| Formula | Space group | Theory | Result |
|---|---|---|---|
| CrFe₇ | I4/mmm, no. 139 | r²SCAN | mean Bader charge (Cr) 0.50 e; mean Bader charge (Fe) -0.07 e |
| Sr₃BiP | Pnma, no. 62 | r2SCAN+rVV10 | mean Bader charge (Sr) 1.39 e; mean Bader charge (Bi) -2.05 e; mean Bader charge (P) -2.12 e |
| CsMgPS₄ | P2₁/m, no. 11 | r2SCAN+rVV10 | mean Bader charge (Cs) 0.83 e; mean Bader charge (Mg) 1.71 e; mean Bader charge (P) 1.63 e; mean Bader charge (S) -1.04 e |
| HfCrSi | P6̄2m, no. 189 | r²SCAN | mean Bader charge (Hf) 1.43 e; mean Bader charge (Cr) 0.21 e; mean Bader charge (Si) -1.65 e |
| CuAm₂(SO₄)₂(TeO₃)₂ | P1̄, no. 2 | r2SCAN+U | mean Bader charge (Cu) 1.27 e; mean Bader charge (Am) 2.25 e; mean Bader charge (Te) 2.42 e; mean Bader charge (S) 4.07 e; mean Bader charge (O) -1.34 e |
| GaSb₂O₆ | P4₂/mnm, no. 136 | r²SCAN | mean Bader charge (Ga) 2.01 e; mean Bader charge (Sb) 2.80 e; mean Bader charge (O) -1.27 e |
| CsCoCl₃·2H₂O | Pcca, no. 54 | r2SCAN+U | mean Bader charge (Cs) 0.89 e; mean Bader charge (Co) 1.35 e; mean Bader charge (O) -1.24 e; mean Bader charge (H) 0.61 e; mean Bader charge (Cl) -0.74 e |
| TiNi₅Pt₆ | Cmmm, no. 65 | r²SCAN | mean Bader charge (Ti) 1.66 e; mean Bader charge (Ni) 0.34 e; mean Bader charge (Pt) -0.56 e |
| TaPt₂Cu₂ | C2/m, no. 12 | r²SCAN | mean Bader charge (Ta) 1.66 e; mean Bader charge (Pt) -0.88 e; mean Bader charge (Cu) 0.05 e |
| MnPd5Pt2 | Pbam | r²SCAN | mean Bader charge (Mn) 1.04 e; mean Bader charge (Pd) -0.05 e; mean Bader charge (Pt) -0.41 e |
| L12 Cu₃Zn | - | r²SCAN | mean Bader charge (Cu) -0.08 e; mean Bader charge (Zn) 0.23 e |
| La₂ZnSi | Imm2, no. 44 | r²SCAN | mean Bader charge (La) 1.09 e; mean Bader charge (Zn) -0.84 e; mean Bader charge (Si) -1.34 e |
| LaScMg₂Ag₄ | R3̄m, no. 166 | r²SCAN | mean Bader charge (La) 1.45 e; mean Bader charge (Sc) 1.53 e; mean Bader charge (Mg) 1.44 e; mean Bader charge (Ag) -1.47 e |
| BaAg₂Al | R3̄m, no. 166 | r²SCAN | mean Bader charge (Ba) 1.25 e; mean Bader charge (Ag) -0.98 e; mean Bader charge (Al) 0.70 e |
| C₁₄H₁₆CuF₆N₈O₆S₂ | P1̄, no. 2 | r2SCAN+rVV10 | mean Bader charge (Cu) 1.20 e; mean Bader charge (C) 0.52 e; mean Bader charge (O) -1.40 e; mean Bader charge (N) -0.82 e; mean Bader charge (H) 0.22 e; mean Bader charge (S) 3.50 e |
| Hg2OsCl8 | C2/m | r2SCAN+rVV10 | mean Bader charge (Hg) 0.88 e; mean Bader charge (Os) 1.54 e; mean Bader charge (Cl) -0.41 e |
| CsCaPuBr₆ | P3̄1c, no. 163 | r2SCAN+U | mean Bader charge (Cs) 0.89 e; mean Bader charge (Ca) 1.57 e; mean Bader charge (Pu) 1.96 e; mean Bader charge (Br) -0.74 e |
| MoPd₂Pt | I4/mmm, no. 139 | r²SCAN | mean Bader charge (Mo) 1.11 e; mean Bader charge (Pd) -0.23 e; mean Bader charge (Pt) -0.66 e |
| NbPd₁₂Sn₃ | P4/mmm, no. 123 | r²SCAN | mean Bader charge (Nb) 1.55 e; mean Bader charge (Pd) -0.34 e; mean Bader charge (Sn) 0.83 e |
| Fe₂NiAuN | P4/mmm, no. 123 | r²SCAN | mean Bader charge (Fe) 0.93 e; mean Bader charge (Ni) 0.43 e; mean Bader charge (Au) -0.87 e; mean Bader charge (N) -1.43 e |
| Zr₄InSi | P4/mcc, no. 124 | r²SCAN | mean Bader charge (Zr) 0.79 e; mean Bader charge (In) -1.34 e; mean Bader charge (Si) -1.81 e |
| ScMnIn₅ | P4/mmm, no. 123 | r²SCAN | mean Bader charge (Sc) 1.40 e; mean Bader charge (Mn) 0.26 e; mean Bader charge (In) -0.33 e |
| BaMgZnIn₂ | I4̄m2, no. 119 | r²SCAN | mean Bader charge (Ba) 1.22 e; mean Bader charge (Mg) 1.35 e; mean Bader charge (Zn) -0.34 e; mean Bader charge (In) -1.12 e |
| LiAg2AsSe4 | I-4 | r2SCAN+rVV10 | mean Bader charge (Li) 0.87 e; mean Bader charge (Ag) 0.34 e; mean Bader charge (As) 0.68 e; mean Bader charge (Se) -0.56 e |